Computed values

Crystal, Space group, Case, Method, Remark, Result
Pd₄BaB, Pnma, "(001) slab, thickness t = 6.0 Å", DFT-PBEsol, -, work function 3.01 eV
ordered BiSbS₀.₅Te₂.₅, Cm, -, SevenNet-l3i5+D3(BJ) (machine-learned potential), -, lowest optical phonon at the zone centre (negative if imaginary) 33.78 cm⁻¹
AlB₃N₂P₂, Cm, "sheet, 2-layer", GW (G₀W₀@PBEsol), -, theoretical band gap 2.75 eV
LaBaNO, R3m, -, DFT (LDA), -, theoretical widest gap near the Fermi level 0.901 eV; theoretical gap between filled and empty levels 0.901 eV
InZnAu₁₄, P4/mmm, -, DFT-r2SCAN, -, lattice constant a 5.898 Å; lattice constant c 8.059 Å
Al₂BaSe₂Te₂, Cccm, -, DFT-r2SCAN, -, volume 33.0 Å³/atom
Ta₃N₅, Cmcm, "Ru replacing Ta (site 2 of 2), site fraction 1/18", PBE0, -, theoretical widest gap near the Fermi level 2.137 eV; theoretical gap between filled and empty levels 2.137 eV; net spin moment of the cell 3 μB; largest spin moment on one atom 1.668 μB
Co5Ni4CuAg2, Cm, -, DFT-PBEsol, -, density 9.662 g/cm³; mean distance to the nearest neighbour 2.426 Å; lattice constant a 9.426 Å; lattice constant b 2.546 Å; lattice constant c 12.04 Å; β of the conventional cell 105.8 °
AlAg₂Y₃, P3̄m1, "(101̄0) slab, thickness t = 13.1 Å", r2SCAN+SOC, -, density of states within about 0.2 eV of the Fermi level 0.786 states/eV per atom
Fe2Pt2PdNi2, C2/m, "(100) surface, 8.1 Å film", rMS-RPBEl, doubtful: it includes the strain energy of another functional's geometry, surface energy 2.19 J/m2
InSc₂Mg, Pmmm, "neutral missing Sc atom, periodic cell with 32 atoms", DFT-PBEsol, -, density of states within about 0.4 eV of the Fermi level 0.980 states/eV per atom
ordered Mg₀.₁₂₅Zn₀.₈₇₅S₀.₈₇₅Te₀.₁₂₅, P1, -, DFT-PBEsol, -, theoretical widest gap near the Fermi level 1.054 eV; theoretical gap between filled and empty levels 1.054 eV
NbRh2Pd, P4/mmm, "Zn substituting for Pd, 1 in 8", WC, -, density of states within about 0.4 eV of the Fermi level 0.606 states/eV per atom
ordered LiBa₀.₅Ca₀.₅P, P3̄m1, "(112̄0) slab, thickness t = 4.4 Å", DFT (LDA), -, ionization potential 2.79 eV
SnLiRbCl₆, P312, -, AM05, -, theoretical band gap 2.67 eV
TiTa₂Si₃C₆, P3m1, "N replacing C (site 5 of 6), site fraction 1/18", HSE03+SOC, -, density of states within about 0.4 eV of the Fermi level 0.247 states/eV per atom